DFT results

* YSc3GaN5 in I4mm: MACE-MPA-0 (machine-learned potential) volume 12 Å³ per atom
* WMoSeSTe2 in P3m1, #156, -0.8% uniaxial strain along [11-20]: rev-vdW-DF2 (remark: doubtful) mean electron mass 0.56 electron masses